First-principles data

Q: What does PET-OMAD-S (machine-learned potential) give for monoclinic Y2Pt2Cd [C2/m]?
A: The highest Γ-point phonon frequency of the simulation cell is 199.2 1/cm.